(101)-oriented Pt3InGa5 surface (space group Imm2)
functional: r2SCAN
γ_surf: 0.91 J/m^2

(11-1)-oriented Cu2SiSe3 surface (space group Cc)
functional: r2SCAN
γ_surf: 0.34 J/m^2

InV6Se8 (space group P-3)
functional: r2SCAN
total magnetic moment per atom: 0.00 μ_B/atom

V3N2 (space group R-3c)
functional: r2SCAN
elongation of the equilibrium morphology: 1.14
Wulff shape flatness: 1
⟨γ⟩_Wulff: 2.32 J/m^2
E_f of a 5 nm nanoparticle: -0.973 eV/atom
particle sphericity from the Wulff construction: 0.95

Ti3CN2 (space group Immm)
functional: r2SCAN
compression modulus: 286 GPa

ordered Sc0.25Ga0.75N (space group Pmn2_1)
functional: r2SCAN
mass per unit volume: 5.31 g/cc
E_hull (compound itself excluded from the hull): 111 meV atom⁻¹
atomization energy per atom: 4.86 eV/atom

Ac5RuS4 (space group C2/m)
functional: r2SCAN
V/N: 29.4 Å3/atom

(112)-oriented Be2InSi2N5 surface (space group C2)
functional: r2SCAN
remark: may be polar
γ_surf: 2.57 J/m^2

CaBe2Al2N4 (space group P-3m1)
functional: r2SCAN
V/N: 9.7 Å3/atom

Co2TiSi (space group P6_3/mmc)
functional: r2SCAN
compression modulus: 184 GPa

rock-salt CoO (space group Fm-3m), ion: O, by: vacancy, directions: 1
functional: a search for hops corrected in HSE06 (with a learned potential, which alone relaxed some or all structures)
remark: here with no correction for the supercell's size
HSE06 migration energy for vacancy-mediated O diffusion along the most favorable pathway: 1.73 eV

RbGa3O5 (space group Pmma), point defect H(i)
functional: r²SCAN, against HSE06's band edges
H⁺ interstitial formation energy at the top of the valence band (chemical potential from H2 gas): -2.21 eV